Mo3 Se6 Te2 W1 in P-6m2, #187, T = 600 K by r2SCAN+rVV10 → median group velocity v_g of the heat carriers in the direction of maximum thermal conductivity 2.3 km/s, median lifetime of heat-carrying phonons along the direction of highest thermal conductivity 18 ps